Computed values

Nb3AsTe3 (P63/m) by r2SCAN → Wad on MgO(001) (r2SCAN) 0.53 J/m², Wad/W_coh on MgO(001) (r2SCAN) 0.35
orthorhombic ZrGe2 (001) contact on monoclinic B4C (010) by r²SCAN+rVV10 with HSE06 band edges (remark: this method failed a lab check: a barrier's change between two metals on one substrate) → barrier height ΦBn 2.04 eV, barrier height ΦBp 1.74 eV